With optB88-vdW//rev-vdW-DF2, we obtain for the reaction Sc(Me-amd)Cp2* → Sc(CH3NC(CH3)NCH2)Cp2* + H* on Al/Sc-terminated Al3Sc(111) precovered with 6.9 H per nm² (2.03 nm² cell, Me-amd: N,N'-dimethylacetamidinate) (remark: the same calculation in rev-vdW-DF2 missed its lab check on clean surfaces' barriers; the search may have missed a lower arrangement of the layer) an activation barrier from the adsorbed reactant of 1.36 eV, an energy of the transition state relative to the gas-phase reactant of 0.27 eV and an energy of the transition state less that on the clean surface, both relative to the gas of 0.37 eV. Calculations on the band of the wag of H bonded to Mo and Si (one mode per cell) at the reacting site after the step SiH3* → SiH2* + H* (earlier: SiH4 dissociates at its bond to H) on bare Mo(110) (1.1 nm² cell) with PBEsol (remark: not checked against measurements; the product may have lower forms) yield an infrared intensity (per cell, field normal to the surface) of 0.0 km/mol. Calculations on the gas-phase dissociation Sc(NMe2)2(OH) → Sc(NMe2)2 + OH with CCSD(T)//ωB97X-D3(BJ) (remark: not checked against measurements) yield a bond dissociation energy at 0 K of 5.65 eV. Calculations on Be at the Ga position paired with Ti at the Ga position in β-Ga2O3 (most stable geometry for each charge state) with r2SCAN (remark: not checked against measurements) yield a lowest principal value of the elastic dipole (positive if it expands the crystal) (charge 0) of -9.0 eV, a middle principal value of the elastic dipole (positive if it expands the crystal) (charge 0) of -7.1 eV and a highest principal value of the elastic dipole (positive if it expands the crystal) (charge 0) of -5.9 eV. Calculations on a C atom (bonded to 2 H, O and C; one of 4 alike) of intact adsorbed Si(OEt)4 on clean W(110) (coverage 0.88 × 10¹⁴ cm⁻²) with PBEsol ΔSCF on r2SCAN+rVV10 geometries (remark: its lab check passed, but had no case like this; partly dissociated, with a bond stretched by over 18%; at best metastable, as a reacted form is lower) yield a core-level C 1s binding energy (from the Fermi level, calibrated to one measured line) of 286.48 eV. With r2SCAN, we obtain for BAs (F-43m) (in shear on (111) along [1-10], other stresses relaxed) a strain energy (at 21% shear strain) of 208.8 meV/atom, a strain energy (at 24.5% shear strain) of 273.0 meV/atom, a strain energy (at 28% shear strain) of 341.1 meV/atom, a strain energy (at 31.5% shear strain) of 409.8 meV/atom, a strain energy (at 35% shear strain) of 478.1 meV/atom and a strain energy (at 38.5% shear strain) of 541.5 meV/atom. With ωB97M-V/SMD//B3LYP-D4 with 12 explicit outer waters, we obtain for the aqueous-phase deprotonation reaction [Bi(CH3N5)(OH)(H2O)4]²⁺ → [Bi(CH3N5)(OH)2(H2O)3]⁺ + H⁺ (ligand, in any protonation state: 5-aminotetrazolate) (remark: this method missed its lab check; the method's mean absolute error on like measurements is 1.6 log units) a pKa at 25 °C of 1.5 and a standard Gibbs energy of reaction at 25 °C of 8.6 kJ/mol. With PW6B95-D3(BJ)//ωB97X-D3(BJ), we obtain for the pre-reaction complex for the gas-phase abstraction reaction Ga(C2H5)3 + NH2 → Ga(C2H4)(C2H5)2 + NH3 (total electron spin 1/2) (remark: not checked against measurements) an enthalpy at 298 K relative to the separated reactants of -124.5 kJ/mol. With HSE06, we obtain for Nb at the Hf position paired with a H interstitial defect in monoclinic HfO2 (P2_1/c) (charge -1, spin 1/2, about C1 symmetry, nucleus: O with 2 Hf at 2.01 to 2.09 Å, 1 Nb at 2.10 Å and 1 H at 2.13 Å, 2.1 Å from the atom with the most spin) an isotropic ¹⁷O hyperfine coupling a of 2.78 MHz, an axial ¹⁷O hyperfine coupling b (A∥ = a + 2b) of -4.15 MHz, a quadrupole coupling eQVzz/h of ¹⁷O of -2.00 MHz, a field-gradient asymmetry η of 0.74, a net spin on the atom (in its Voronoi cell) of 0.035 electrons and a net p spin on the atom (in its PAW sphere) of 0.008 electrons. With rev-vdW-DF2, we obtain for a 0°-aligned HfS2-on-ZrS2 heterobilayer shifting laterally from AbC AbC to AbC BcA registry (stacking listed bottom to top, anions in uppercase, layers strained to a common in-plane lattice constant) (remark: not checked against measurements; this method probably binds layers somewhat too strongly) an interlayer binding energy (in AbC AbC stacking) of 19.23 meV/Å², a sliding barrier (out of AbC AbC stacking) of 30.48 meV per unit cell, a sliding barrier per area (out of AbC AbC stacking) of 2.660 meV/Å² and a sliding barrier (out of AbC BcA stacking) of 2.56 meV per unit cell. Calculations on the aqueous equilibrium [Sb(OH)6]⁻ + C2H5NO2 ⇌ [Sb(C2H4NO2)(OH)5]⁻ + H2O (ligand, in any protonation state: glycinate) with PBE0-D3(BJ)/SMD//B3LYP-D4 with 12 explicit outer waters (remark: not checked against measurements, and ωB97M-V/SMD's mean absolute error on binding constants is 2.5 log units) yield a log10 of the equilibrium constant at 25 °C of -2.7. With transition-state theory on HSE06-D3(BJ)//r2SCAN+rVV10, we obtain for the ligand transfer F* + SOCl2 → Cl* + SOFCl, which hands Cl to the added Al atom (originally bonded to 5 F) on α-AlF3(01-12) with one added AlF3 unit (1.92 nm² cell) (remark: r2SCAN+rVV10 missed its lab check on barriers; a lower path may exist; the barrier may be largely the molecule's release from another site) a log10 of the rate of crossing the barrier in s⁻¹ (from the gas at 1 Torr, per free site, 350 °C) of -10.2, a log10 of the rate constant of crossing the barrier in s⁻¹ (from the adsorbed state, 150 °C) of -19.4, a log10 of the rate constant of crossing the barrier in s⁻¹ (from the adsorbed state, 250 °C) of -13.1 and a log10 of the rate constant of crossing the barrier in s⁻¹ (from the adsorbed state, 350 °C) of -8.8.